With PET-OMat-S (machine-learned potential), we obtain for MoIr₂Co intermetallic [Ama2] a compression modulus of 281 GPa.
With LDA, we obtain for Ir5InAl4 [P4/mmm] a mean density of states in a window of roughly ±0.2 eV centred on E_F of 0.238 states/eV per atom.